First-principles data

CsCl-type cobalt monosilicide [Pm-3m, #221], uniaxial strain ∥ [001]: +1.6% | DFT (r2SCAN) (remark: doubtful: the average over energy may be far from the value at the Fermi level itself, and can even change the other way) | density of electronic states g(E) within roughly 0.2 eV on either side of the Fermi level: 0.491 states/eV per atom
V2Se3 [R-3c, #167] | mBEEF | volume: 18.4 Å3/atom
La4Sc2O [I4/mmm, #139] | DFT-PBEsol | heat of formation: -0.58 eV atom⁻¹
Li5NI2 [Immm, #71] | LAK (remark: doubtful) | m_h* (harmonic average over directions): 3.923 m₀
Ti8Ir3Cu5 [P4mm, #99] | mBEEF | theoretical bandgap: 0.00 eV
ScCa2TaO6 [Fm-3m], on the lattice of ScPb2TaO6 | DD-r²SCANH | theoretical minimum direct band gap: 5.428 eV
FeAlSn [I4mm, #107], (001) in-plane biaxial strain of +1.5% | DFT-PBEsol | out-of-plane strain normal to (001): -1.747 %
VWS2Se2 [P-3m1, #164] | r²SCAN+D3(BJ)+SOC | density of electronic states g(E) within roughly 0.4 eV on either side of the Fermi level: 0.186 states/eV per atom | maximum local spin moment: 1.016 μ_B | largest absolute orbital contribution to an atom's magnetic moment: 0.008 μ_B
Ti3Te4 [R-3m] | HSE12s | theoretical bandgap: 0.00 eV
BaLaMn2S5 [P4/mmm] | WC | volume: 21.5 Å3/atom
Ta3VCo2 [Fmm2, #42], uniaxial strain ∥ [001]: +1% | MACE-MPA-0 (machine-learned potential) | E_strain: 0.922 meV/atom | uniaxial tensile stress (negative in compression): 1.950 GPa
V4PbC2As [P-6m2, #187] | DFT (r2SCAN) | second-order elastic constant C33: 276.5 GPa | second-order elastic constant C44: 86.31 GPa | ν_H: 0.276 | polycrystalline P-wave velocity: 5.880 km s⁻¹ | transverse sound velocity v_t of the polycrystalline aggregate: 3.271 km s⁻¹ | θ_D^el: 462.0 K